HfF₄(100), reaction Hf(NMe2)2* + F* + HNMe2(g) → Hf(NMe2)3* + HF(g) at a top Hf atom (originally bonded to 6 F), surface unit cell of 1.52 nm²
functional: HSE06-D3(BJ)//r²SCAN+rVV10
remark: not checked against measurements; a state may be metastable
reaction energy ΔE for taking up the ligand: 2.09 eV

transition state for O diffusion into Si-terminated NiSi₂(111), 2.0 O atoms per nm², between the lowest-energy surface and subsurface (depth ≤ 2.58 Å) sites
functional: rev-vdW-DF2
max. host atom displacement: 0.45 Å
E_strain(host): 1.41 eV

the reaction cyclo[CCHCH(O)CHCHCH]* → cyclo[CCCH(O)CHCHCH]* + H* on Ru(10-15)
functional: r²SCAN+rVV10//rev-vdW-DF2
remark: the same calculation in rev-vdW-DF2 missed its lab check
intrinsic activation energy of the surface step, from the adsorbed reactant: 0.20 eV

the reaction Al(CH3CH(CH2)CH3)2(iPr-amd)* → Al(CH3CH(CH2)CH3)2* + iPr-amd* on Al/Ni-terminated NiAl(110), iPr-amd: N,N'-diisopropylacetamidinate
functional: RPBE//rev-vdW-DF2
remark: a much lower path may exist; only an estimate, as no saddle converged
apparent activation energy relative to the gas-phase reactant: 3.11 eV

Pt(111) clean surface, reaction SiMe3* → SiMe2* + Me* (further dissociation; following SiMe3(NMe2) → SiMe3* + NMe2*; the grafted Si is bonded to one Pt of the surface), surface cell area 1.07 nm²
functional: r²SCAN+rVV10
remark: not checked against measurements; its electronic state is in doubt
barrier height with respect to the start of the path: 0.53 eV
energy barrier of the reverse step: 0.35 eV

oxygen vacancy near the a-HfO₂/a-InGaZnO₄ interface, 6.7 Å into the amorphous InGaZnO4 from interface 2, total charge 0, reaction: the O vacancy + H2 → 2 H on its cations
functional: r²SCAN+rVV10
remark: one path at one site in one model; may include a change elsewhere in the stack; the products have a lower arrangement; not checked against measurements
final-state energy relative to the isolated neutral site and gas-phase H₂: 0.21 eV

IrH(PF₃)₄(ads) → IrH(PF₃)₃(ads) + PF₃(ads) on Ir(111)
functional: RPBE//rev-vdW-DF2
remark: this method puts whole depositions too far uphill
ΔE_rxn (species adsorbed separately): -2.22 eV

YCuSi (P6₃/mmc), r2SCAN-relaxed structure
functional: r²SCAN with spin–orbit coupling
specific Sharvin conductance, (0001) plane: 0.233 ×10¹⁵ S/m²
specific Sharvin conductance, (101̄0) plane: 0.294 ×10¹⁵ S/m²
specific Sharvin conductance, (112̄0) plane: 0.297 ×10¹⁵ S/m²
specific Sharvin conductance, (101̄1) plane: 0.285 ×10¹⁵ S/m²

gas-phase ion-pair formation e⁻ + SiMe2F(NHSiMe3) → SiMe2F⁻ + NHSiMe3⁺ (rearranged) + e⁻
functional: ωB97M-V//ωB97X-D3(BJ)
remark: not checked against measurements
0 K thermochemical limit for the reaction: 9.58 eV

organosilicate glass (SiCOH) with CH2 as a quarter of its bridges (modelled as Si32C16O48H32), reaction Si-O + NH3 → Si-NH2 + H-O of one molecule with one Si-O bond, at one 1.64 Å bond picked as typical, with the attacked Si bonded to 2 O and 2 C, and the leaving O to 2 Si at an angle of 131° to the bond
functional: transition-state theory on r²SCAN+rVV10
remark: not checked against measurements; the glass is a bond-switching model; may be several orders of magnitude too high; rough, as the saddle's unstable mode wasn't resolved; no tunnelling or back reaction
log10 of the first-order rate constant in s⁻¹ at 25 °C for a molecule adjacent to the bond: -27.0
common logarithm of the rate per bond in s⁻¹ at sorption equilibrium with 1 bar of gas at 25 °C: -30.2

alpha-quartz SiO2 (P3221), P on O's site, net spin 1 μB at charge +2 and 2 μB at charge +1, in a metastable form at charge +1
functional: HISS
remark: it has rearranged away from the named sites; the carrier changes its orbital on the way; one vibration describes it poorly; such barriers missed their lab check, and real ones can be far lower
classical electron trapping barrier from configuration-coordinate potential energy curves, defect charge +2 before capture: 1.60 eV
ΔE_b for e⁻ capture (Marcus), initial charge state +2: 1.01 eV
Marcus barrier for valence-band hole capture by the +1 charge state: 0.00 eV

wurtzite Al₀.₇₅Sc₀.₂₅N co-doped with Mg (4.17% of cation sites) and Hf (4.17% of cation sites), zero pressure, one Al₃₂Sc₁₂Hf₂Mg₂N₄₈ SQS
functional: PBEsol
v_L along c at constant D: 8.25 km/s

reaction RhCl(PF3)2* + Si* → Rh(PF3)2* + SiCl* on Si-terminated MnP-type RhSi(011) (axes b < a < c)
functional: r²SCAN+rVV10//rev-vdW-DF2
remark: this method puts whole depositions too far uphill
ΔE_rxn (species adsorbed separately): -0.24 eV

atomic N on the ferromagnetic Co(0001) surface, 2.1 N atoms/nm², most stable site
functional: r²SCAN+rVV10 on rescaled rev-vdW-DF2 geometries
remark: the same calculation in rev-vdW-DF2 missed its lab check on pure metals
energy change on dissociating gaseous NH₃ into one N adatom and 3/2 H₂(g) (negative if energy is released): 0.85 eV

amorphous In-Ga-Zn oxide (In:Ga:Zn = 1:2:1), O atom (bonded to 2 Ga and 1 Zn at 1.83 to 2.09 Å), defect-free, quenched sample 2
functional: r2SCAN
remark: such values missed their lab check; a learned potential made the glass
C_Q(¹⁷O): 4.05 MHz
η (EFG): 0.38

corundum-type Ga₂O₃, Tiᵢ defect, μ_i = μ_i(pure element) for every species
functional: HSE06
remark: a lower state may be missing; the guest may have taken a host atom's site; a hybrid suits this metal reservoir poorly; not checked against measurements
energy of defect formation with the Fermi level at the gap centre: -3.64 eV
stable charge state q at midgap E_F: 4 e
defect formation energy at the valence band maximum (q = +4): -12.92 eV

the gas-phase dissociative electron attachment e⁻ + InClBr2 → InClBr + Br⁻
functional: B2GP-PLYP-D3(BJ)//ωB97X-D3(BJ)
remark: not checked against measurements
0 K thermochemical limit for the reaction: -0.10 eV

gas-phase reaction HfCl3(OH) → HfCl2(OH) + Cl
functional: a collision-limit estimate on r²SCAN-D4//PBE0-D3(BJ)
remark: not checked against measurements
maximum possible log10 k∞ at 200 °C, k∞ in s⁻¹: -39.0
maximum possible log10 k∞ at 300 °C, k∞ in s⁻¹: -29.2
maximum possible log10 k∞ at 400 °C, k∞ in s⁻¹: -22.4

amorphous Al2O3, reaction Al-O + H2S → Al-SH + H-O of one molecule with one Al-O bond, at one 1.75 Å bond picked as typical, with the attacked Al bonded to 4 O, and the leaving O to 3 Al at angles of 123° and 132° to the bond
functional: r²SCAN on r²SCAN+rVV10 geometries
remark: barely checked against measurements; a learned potential made the glass; other bonds change too; probably about 0.2 eV too low, to judge by coupled cluster on molecules; the search is unsure in glasses with a metal; the attacked bond doesn't fully break
TS energy (relative to the isolated molecule and bare glass): 4.65 eV

Ir3/Ta(110), before reaction with the surface
functional: PBEsol
remark: the same calculation in r2SCAN+rVV10 missed its lab check
energy of the heaped or upright form less the flat-lying form: 3.78 eV

Ruddlesden-Popper form of Sr₃Ti₂O₇, (001) film, 0% epitaxial strain, I4/mmm phase, ideal RP cell axes, a ≤ b
functional: LDA
remark: the same calculation in PBEsol on the r2SCAN+rVV10 structure missed its lab check
high-frequency dielectric constant along a: 5.55
b-axis optical permittivity: 5.55
electronic (ion-clamped) permittivity along c: 5.28

clean Cu(111) surface, reaction HfCl4 → HfCl3* + Cl* at a full inhibitor layer of iodoethane (bound by EtI → C2H5* + I*; 2.7 per nm²), less one molecule per cell,, 1.48 nm² surface unit cell
functional: r²SCAN+rVV10
TS bond length of the reacting Hf–Cl pair: 3.48 Å
TS bond length of the reacting Cl–Cu pair: 2.44 Å

gas-phase SiOCl₂ fragmenting into SiOCl and atomic chlorine
functional: ωB97M-V//ωB97X-D3(BJ)
remark: not checked against measurements
BDE at 0 K: 4.35 eV

the reaction 31 Ni(CH2CHCH2)Cp(g) + 12 SiCl4(g) + 55 H2(g) → Ni31Si12(s) + 31 CpH(g) + 31 CH3CHCH2(g) + 48 HCl(g)
functional: CCSD(T) with measured sublimation enthalpies and rev-vdW-DF2's formation energy of the solid
ΔH_rxn(298 K): -1.64 eV

gas-phase dissociation Ga(SiMe3)Cl2⁺ → GaCl2 + SiMe3⁺
functional: ωB97M-V//ωB97X-D3(BJ)
remark: not checked against measurements
ΔE_diss(0 K): 0.43 eV

4H-SiC (P6₃mc), F_{C}-B_{C} complex, 4H polytype, charge 0, on the C site with 4 Si at 1.89 Å, atom: F with 2 Si at 1.78 to 1.79 Å, part of the defect
functional: PBEsol ΔSCF on r²SCAN geometries
remark: such values missed their lab check, which had only other elements
ΔE_B(F 1s) relative to F_C (q = +1): -0.34 eV

N_O in amorphous In-Ga-Zn-O (In:Ga:Zn = 2:2:1), at the oxygen site bound to gallium at 1.85 and 1.86 Å and to indium at 2.25 Å before defect formation
functional: HSE06
remark: a learned potential made the glass; not checked against measurements, and a related check on crystals missed; one site in one model
transition level ε(-/+) measured from the VBM: 1.59 eV

defect-pyrochlore BiScO3, stress-free
functional: LDA
remark: not checked against measurements; the defect-pyrochlore cell is partly reconstructed; the defect-pyrochlore cell's phonons weren't tested
E − E_perovskite: 621.0 meV per formula unit

InGaZnO₄ (P2/m), Fᵢ-Al_{Ga} complex, Ga and Zn ordered in rows, charge 0, spin 1/2, about C1 symmetry, nucleus: Zn with 5 O at 1.96 to 2.20 Å, 2.2 Å from the atom with the most spin
functional: HSE06
remark: the isotropic part lacks core polarization
zinc-67 hyperfine interaction along the principal axis of weakest coupling: -18.3 MHz
intermediate-magnitude principal value of the ⁶⁷Zn hyperfine tensor: -21.2 MHz
largest-magnitude principal value of the ⁶⁷Zn hyperfine tensor: -22.3 MHz

W(110)/w-AlN(0001)/W(110) capacitor in short circuit, 12 cation layers, mismatch taken up by straining the bcc W, abrupt interfaces, no domain walls
functional: PBEsol on r²SCAN+rVV10 geometries
remark: the same calculation in HSE06 missed its lab check
electron barrier Φ_e at the interface with negative bound polarization charge: 1.67 eV
n-type Schottky barrier with polarisation pointing towards the interface: 2.48 eV
p-type Schottky barrier with polarisation pointing away from the interface: 2.56 eV
hole SBH at the interface on the head side of the polarization vector: 1.75 eV

a shorted capacitor of wurtzite AlN (0001) between N-ended WN(0001) electrodes, 8 cation planes thick, NiAs-type WN strained to fit the film, abrupt single-domain model
functional: TASK on r²SCAN+rVV10 geometries
remark: the same calculation in HSE06 missed its lab check; an electrode reconstructed; sensitive to spin
electron barrier Φ_e at the interface with negative bound polarization charge: 5.02 eV
n-type Schottky barrier with polarisation pointing towards the interface: 5.19 eV
p-type Schottky barrier with polarisation pointing away from the interface: 0.99 eV
hole SBH at the interface on the head side of the polarization vector: 0.82 eV

gas-phase dissociation ZrCl3(NHtBu) → ZrCl2(NHtBu) + Cl
functional: ωB97M-V//ωB97X-D3(BJ)
remark: not checked against measurements
BDE at 0 K: 5.01 eV